At the HSE06+D3 level, Cl$_{2}$H$_{5}$N (space group Imm2, no. 44) (applied [010]–[001] shear of +5.4%) shows an effective mass of electrons of 0.46 mₑ. According to BEEF-vdW, As$_{3}$GaIn$_{3}$P (space group Cm, no. 8) (remark: doubtful: it includes the strain energy of another functional's geometry) has an E$_{form}$ of -0.22 eV/atom. According to HSE06, Ag$_{2}$Ca$_{3}$Ga (space group P4/mmm, no. 123) (+1% biaxial strain parallel to (100)) has a density of states within about 0.2 eV of the Fermi energy of 0.561 states/eV per atom, a strain energy per atom of 1.056 meV/atom and a mean in-plane stress (negative in compression) of 0.684 GPa. At the rMS-RPBEl level, Mn3Ni (space group I4/mmm) (at 2 GPa) (remark: doubtful) shows a density of states within about 0.2 eV of the Fermi energy of 0.919 states/eV per atom, a Fermi-surface average of v$_{F}$ of 3.135 10⁵ m/s, a near-E$_{F}$ spin polarization of 2.69 % and a maximum local spin moment of 2.429 μ_B. At the PBEsol level, ScTa$_{3}$ (space group Fm-3m, no. 225) shows a density of 13.30 g/cm³, an average nearest-neighbor distance of 2.878 Å, a unit-cell parameter a of 6.646 Å and an average nearest-neighbor distance at the 8-coordinate Sc site of 2.878 Å. At the r2SCAN level, D019 V3Sn (space group P63/mmc) shows an E$_{form}$ of -0.06 eV/atom. In experiments on V3Sn (cubic, Pm-3n), the formation enthalpy is -66.9 kJ/mol (298 K). According to WC, Al$_{5}$CuRh$_{4}$ (space group P4/mmm, no. 123) (+1.2% biaxial strain parallel to (001)) (remark: doubtful) has a density of states within about 0.2 eV of the Fermi energy of 0.290 states/eV per atom. According to PET-OMat-S (machine-learned potential), As$_{4}$La$_{5}$P (space group I4/mmm, no. 139) (remark: without LO-TO splitting) has a highest-frequency Γ mode without LO–TO splitting of 225 1/cm. At the B1WC level, ε-molybdenum trioxide (applied [100]–[010] shear of +3%) shows an onset energy of strong light absorption (abs. coeff. 10/μm) of 4.275 eV, a reflectance at 589 nm of 17.45 %, a n(589 nm) of 2.435, an imaginary refractive index (589 nm) of 0.000, a n(193 nm) of 1.867 and an imaginary refractive index (193 nm) of 1.717. In the lab, unstrained MoO3 (Pnma) shows a refractive index of 2.3. At the r2SCAN+D3(BJ)-ATM level, KLaNbTiO6 (space group F-43m) shows an average volume per atom of 12.4 Å^3/atom. According to r2SCAN, Ag$_{2}$MnSSe$_{3}$Si (space group Cm, no. 8) has a Θ$_{D}$ (elastic) of 207.8 K. According to PET-OMat-S (machine-learned potential), NbVPd10 (space group C2/m) (remark: without LO-TO splitting) has a highest-frequency Γ mode without LO–TO splitting of 222 1/cm.